DFT results

[optB88-vdW//rev-vdW-DF2] scandium monosilicide (131) (space group Cmcm), outer planes as cut: Sc/Si/Si/Sc at depths of 0.0/0.3/0.4/0.7 Å, axes: 4.0 × 9.9 × 3.7 Å (remark: not checked against measurements): E_vac − E_F = 3.75 eV
[HSE06-D3(BJ)//r²SCAN+rVV10] F-terminated α-cristobalite SiO2(101) (4.9 F nm⁻²), etch step (*O)2SiF2 + COF2(g) → (*O)SiF3 + *OCOF (COF2 breaking the Si-O back bond; once the site has reacted with 1 HF), periodic slab with a lateral area of 1.63 nm² (remark: r2SCAN+rVV10 missed its lab check on barriers): barrier height ΔE‡ above the adsorbed pre-reaction complex = 2.10 eV, barrier height relative to the separated reactants = 1.89 eV, energy barrier for the reverse reaction = 1.94 eV, overall E_a (max. rise from any state to a later state) = 2.10 eV
[scalar-relativistic r²SCAN] isolated neutral Ni–Br diatomic system, state: lowest found, energy reference: free atoms (remark: not checked against measurements): interaction energy at a separation of 1.2 Å = 36.35 eV, interaction energy at a separation of 1.3 Å = 21.49 eV, interaction energy at a separation of 1.4 Å = 12.02 eV, interaction energy at a separation of 1.5 Å = 5.943 eV, interaction energy at a separation of 1.6 Å = 2.056 eV, interaction energy at a separation of 1.8 Å = -1.888 eV
[r²SCAN+rVV10] polar orthorhombic (Pca21) Hf0.5Zr0.5O2 with Al on 6.25% of the cation sites and compensating vacancies on 1.56% of the O sites, (111) film at +2% biaxial strain, one quasi-random Hf15Zr15Al2O63 cell, uniform polarization reversal through the tetragonal structure (remark: this method missed its lab check; the tetragonal structure is distorted; real films switch at far lower fields): intrinsic coercive field from the maximum slope of the switching path, forward = 8.5 MV/cm, backward intrinsic coercive field (maximum-slope estimate from the switching path) = 6.2 MV/cm
[r²SCAN+rVV10] wurtzite Al0.67Sc0.33N doped with 8.33% Ga on the cation sites, cell and ions relaxed to zero stress, single Al28Sc16Ga4N48 SQS cell: effective number of nearest neighbors of Al = 4.0, mean bond length around Al = 1.907 Å, effective number of nearest neighbors of Sc = 4.0, mean bond length around Sc = 2.074 Å, effective number of nearest neighbors of Ga = 4.0, mean bond length around Ga = 1.959 Å
[DFT (r2SCAN)] peroxide O-O dimer (self-trapped holes, defect charge +2) in amorphous In-Zn-O (2:1 In:Zn), residing within a few Å of oxygen at the upper edge of the valence band, initially 1.90, 1.91, 1.98 and 2.11 Å from its bonded zinc atoms (remark: a learned potential made the glass; not checked against measurements, and a related check on crystals missed; one site in one model; the holes would rather be in the valence band): (0/2+) thermodynamic transition level below the conduction band edge = 1.14 eV, (0/2+) thermodynamic transition level above the valence band edge = -0.19 eV
[transition-state theory on r²SCAN+rVV10] clean W(110) surface, tetrakis(dimethylamido)hafnium adsorbed on a full inhibitor layer of 1,3-diisopropylimidazol-2-ylidene (bound by IiPr → C9H15N2* + ½ H2; 1.3 per nm²), less one molecule per cell,, supercell area 1.48 nm², p_gas = 10 Pa (remark: not checked against measurements; with estimated vibrations): log10 θ_eq of the intact molecule at 250 °C, neglecting reactions = 0.0
[LAK on r²SCAN geometries] amorphous In-Ga-Zn oxide (In:Ga:Zn = 2:1:1), Zn atom (bonded to 4 O; 3.11 Å from the defect) at an O vacancy holding one H (charge -1; as H on metal; the missing O was bonded to 1 In and 2 Ga; nearest metals Ga at 1.9 Å, In at 2.0 Å, Ga at 2.7 Å, Zn at 3.1 Å and Zn at 3.3 Å) (remark: such values missed their lab check; a learned potential made the glass; it may ionize in a larger cell; metals trap two of the electrons, and in HSE06 such forms are almost never as stable as charge +1): QCC C_Q for Zn-67 = 28.8 MHz
[DD-r²SCAN] wurtzite zinc oxide, v_O–v_Zn pair, lowest formation energy configuration for each q (remark: not checked against measurements): Ω_rel for q = +2 with E_F at the valence-band maximum = 15.4 Å3, V_rel (q = +2, E_F = CBM) = 20.3 Å3, biaxial strain coefficient of the formation energy ((001) plane, tensile strain positive) in charge state +2, Fermi energy at the valence-band maximum = -208 meV/%, strain sensitivity of the defect formation energy under [100] uniaxial tensile stress, signed minimum over orientations (q = +2, Fermi level at VBM) = -60 meV/%, max. dE_f/dε over orientations (uniaxial stress ∥ [100], tensile ε > 0, q = +2, E_F = E_VBM) = -51 meV/%
[RPBE-D3//r²SCAN+rVV10] hexafluoroacetylacetone (enol) adsorbed on amorphous HfO2 with 6.7 OH per nm², coverage 0.84 per nm², reacted: split into C5HO2F6 (on Hf) and H (on O), 1 O-H bond opened (remark: not checked against measurements; one small patch, and a learned potential made the glass; other products may be lower): ΔE_ads, reactive, from the gas phase (exothermic < 0) = -1.32 eV
[PBEsol on r²SCAN+rVV10 geometries] perovskite-phase CaTiO3 with 1 yttrium substituted for titanium and 1 hydrogen interstitial for every 8 formula units, most favorable arrangement found, cell and ions relaxed, space group P1, referred to pseudo-cubic axes a ≤ b ≤ c (remark: not checked against measurements): a-axis Born effective charge averaged over the H atoms = 0.82 e, mean hydrogen dynamical effective charge along the b axis = 0.93 e, average Born effective charge of H along the c axis = 0.29 e
[DFT (r2SCAN)] gallium nitride (space group P6_3mc), Be substituting for Ga at the I1 intrinsic stacking fault on (0001), charge state -1: beryllium Bader net charge at the nearest site to the fault plane = 1.73 e, d_NN(Be), site closest to fault plane = 1.826 Å, QTAIM charge of Be at a site remote from the fault = 1.74 e, shortest bond length of Be in the bulk-like region away from the fault = 1.828 Å
[TASK on r²SCAN+rVV10 geometries] Mo/o-Hf0.5Zr0.5O2/Mo stack in short circuit ((001)-oriented Pca2_1 film, (110)-oriented metal), bcc molybdenum constrained to the film's in-plane cell, ordered alloy 8 cationic layers thick, one domain, sharp interfaces, 1/2 surplus hydrogen per outer-layer cation on the top-electrode side, polarization defined against cubic fluorite and pointing to that side (remark: not checked against measurements): electric field across the film thickness (negative when opposing the polarisation) = 0.8 MV/cm
[ωB97M-V//ωB97X-D3(BJ)] gas-phase dissociation InMeF(dmp)⁺ → InMe(dmp) + F⁺, dmp: 3-dimethylaminopropyl (remark: not checked against measurements): energy of dissociation at 0 K = 15.19 eV
[r²SCAN with semicore states] amorphous 5:1:6 indium-gallium-zinc oxide, Zn atom (bonded to 4 O at 1.90 to 2.11 Å), no defects, quench #4 (remark: such values missed their lab check; a learned potential made the glass): QCC C_Q for Zn-67 = 29.5 MHz
[DFT (r2SCAN)] amorphous In-Ga-Zn oxide (In:Ga:Zn = 2:1:2), O atom (bonded to 2 In and 1 Ga; 3.17 Å from the defect) at an O vacancy (charge +2; the missing O was bonded to 1 In and 3 Zn; nearest metals Zn at 1.8 Å, Zn at 2.7 Å, In at 3.1 Å, Zn at 3.5 Å and Ga at 3.6 Å) (remark: not checked against measurements; a learned potential made the glass; includes a lasting rearrangement of the glass; without the cell's charged background, about 0.2 eV higher per unit of positive charge; with the core hole its sign may differ): initial-state contribution to the O 1s binding energy shift from the average over O atoms in the defect-free film = -0.14 eV, defect-induced initial-state shift in the O 1s binding energy of the same atom = -0.26 eV
[ωB97M-V//PBE0-D3(BJ)] gas-phase reaction XeF2 → XeF + F (remark: not checked against measurements): bond dissociation enthalpy (BDE) at 298 K = 233.0 kJ/mol, reaction Gibbs free energy at 298 K and 1 bar = 188 kJ/mol, reaction Gibbs free energy at 500 K and 1 bar = 157 kJ/mol, reaction Gibbs free energy at 700 K and 1 bar = 127 kJ/mol
[r²SCAN+rVV10] pristine AlN(10-10), surface Al atom (bonded to 3 N, and to C of the adsorbate; 0.2 Å above the adsorbate-free surface's top heavy atom) beside reacted AlMe2Cl (split into CH3AlCl (on Al and N) and CH3 (on Al)), areal coverage of 1.08 per square nanometer (remark: other products may be lower): shortest Al–N bond length = 1.91 Å, maximum Al–N bond length = 1.97 Å, d(Al–C_ads) = 1.97 Å
[PBEsol + Boltzmann transport] β-brass (ZnCu) (remark: the same calculation in r2SCAN missed its lab check): carrier mean free path of the electrons at 295 K, as the ρλ product over the electron-phonon resistivity = 16.9 nm, electronic mean free path at 295 K, weighted by contribution to the current = 17.8 nm
[ωB97X-D3(BJ)] transition state of the gas-phase reaction Ru(chd)(CO)2 + B(OH)(OSiH3)2 → RuH(OB(OSiH3)2)(chd)(CO)2, singlet path; second reactant: a molecular model of boron's hydroxyl; surface modeled: silica; chd: 1,3-cyclohexadiene: r(H–O) for the bond being broken = 1.45 Å, bond order (Mayer) of the H–O bond undergoing cleavage = 0.22, length of the developing ruthenium–hydrogen bond = 1.61 Å, MBO(Ru···H) for the bond being formed = 0.60, length of the developing ruthenium–oxygen bond = 2.18 Å, MBO(Ru···O) for the bond being formed = 0.34
[r²SCAN + Boltzmann transport with a constant relaxation time] NbGa3 (space group I4/mmm), r2SCAN structure (remark: this method missed its lab check on Hall coefficients for a constant mean free path): weak-field ordinary Hall coefficient at 295 K with the magnetic field along the a axis = -27.2 ×10⁻¹⁰ m³/C, low-field ordinary Hall coeff. (295 K, B ∥ c, n-type negative) = 60.6 ×10⁻¹⁰ m³/C, 295 K ordinary Hall coeff. (low field, avg. over directions, − for electrons, + for holes) = 2.02 ×10⁻¹⁰ m³/C
[RPBE//rev-vdW-DF2] N(ads) on Ru(0001) with 1.9 C5H4Et(ads) per nm² already present, simulation cell of 1.59 nm² in the surface plane (remark: the same calculation in rev-vdW-DF2 missed its lab check on clean surfaces; the clean surface's cell may differ in width): change in adsorption energy relative to the clean surface (positive = weaker binding) = -0.08 eV
[ωB97M-V//ωB97X-D3(BJ)] gaseous Si(allyl)Cl3, name: (allyl)trichlorosilane: Cl 3p contribution to the orbital occupied by the extra electron at the optimized anion geometry = 35 %, Si 3p contribution to the orbital occupied by the extra electron at the optimized anion geometry = 30 %, Si 3s contribution to the orbital occupied by the extra electron at the optimized anion geometry = 25 %, share of the attached electron's orbital in the relaxed anion not accounted for by the isolated atoms' occupied shells = 5 %, r.m.s. radius of the attached electron's orbital in the geometry-optimised anion = 2.1 Å
[DFT (r2SCAN)] amorphous 3:1:2 indium-gallium-zinc oxide, In atom (neighbours O at 2.05, 2.08, 2.14, 2.17 and 2.19 Å; nearest metal In at 3.36 Å; 5.17 Å from the defect) at an O vacancy (charge +1; the missing O was bonded to 1 In, 1 Ga and 2 Zn; nearest metals Ga at 1.8 Å, In at 2.0 Å, Zn at 2.6 Å, Zn at 2.8 Å and Zn at 2.9 Å) (remark: not checked against measurements; a learned potential made the glass; the structure isn't a minimum in HSE06; this method's Ga and In couplings were 30 to 70% too small in two measured radicals; the isotropic part lacks core polarization; this form is never the stable one in HSE06): isotropic hyperfine constant A_iso of ¹¹⁵In = 61.4 MHz, smallest-magnitude principal value of the ¹¹⁵In hyperfine tensor = 58.5 MHz, second-strongest principal hyperfine coupling to the indium-115 nucleus = 59.1 MHz, principal ¹¹⁵In hyperfine coupling constant of greatest magnitude = 66.5 MHz
[DFT (r2SCAN)] hydrogen interstitial (H_i) in a-In-Ga-Zn-O with In:Ga:Zn = 1:4:1, averaged over oxygen sites bound to 2 indium, 1 gallium and 1 zinc atoms (remark: a learned potential made the glass; not checked against measurements): relative site energy versus the average O site (q = +1) = -0.01 eV
[r²SCAN on HSE06 geometries] diamond cubic silicon, S_Si–Cl_i pair, charge 0, spin 1/2, about Cs symmetry, nucleus: Si with 4 Si at 2.34 to 2.36 Å, 3.44 Å from the atom with the most spin, mean of 2 alike: ∫(ρ↑ − ρ↓) dV over the atom's Voronoi cell = 0.018 electrons
[CCSD(T)//PBE0-D3(BJ)] gas-phase reaction [InMe2I]2 → 2 InMe2I: ΔH_diss(298 K) = 116.2 kJ/mol
[B2GP-PLYP-D3(BJ)//ωB97X-D3(BJ)] the gas-phase dissociative electron attachment e⁻ + PH2(NHtBu) → PH(NHtBu)⁻ + H (remark: not checked against measurements): thermochemical reaction threshold ΔE(0 K) = 2.48 eV
[RPBE//rev-vdW-DF2] Ti(CH3)I3/Al3Ti(110) (Al-terminated) (remark: the same calculation in rev-vdW-DF2 missed its lab check): formation energy (reference phases: Ti(s), CH4(g), HI(g), H2(g)) = -3.49 eV
[r²SCAN+SOC] RbTe2O6 (space group Fd-3m), at the r2SCAN equilibrium geometry (remark: its Fermi surface is small, so slight doping could change this greatly): G/A (ballistic) across (001) = 0.0457 ×10¹⁵ S/m², G/A (ballistic) across (110) = 0.0500 ×10¹⁵ S/m², G/A (ballistic) across (111) = 0.0515 ×10¹⁵ S/m²
[hybrid DFT (HSE06)] zinc blende ZnS (space group F-43m), v_S–H_i pair, lowest formation energy configuration for each q (remark: not checked against measurements): ε(+1/-1) − E_VBM at ΔV/V = -1.5% (hydrostatic) = 2.551 eV, ε(+1/-1) − E_VBM at ΔV/V = +1.5% (hydrostatic) = 2.647 eV, defect level (+1/-1) above E_v with -2% biaxial strain in the (001) plane, in the energetically preferred orientation = 2.422 eV, defect level (+1/-1) above E_v with +2% biaxial strain in the (001) plane, in the energetically preferred orientation = 2.533 eV, (+1/-1) charge transition level above the VBM at -1% strain under uniaxial stress along [110], most favorable defect orientation = 2.545 eV, (+1/-1) charge transition level above the VBM at +1% strain under uniaxial stress along [110], most favorable defect orientation = 2.584 eV
[CCSD(T)//ωB97X-D3(BJ)] gas-phase dissociative electron attachment e⁻ + AuMe3 → AuMe2⁻ + CH3 (remark: not checked against measurements): thermochemical reaction threshold ΔE(0 K) = -1.01 eV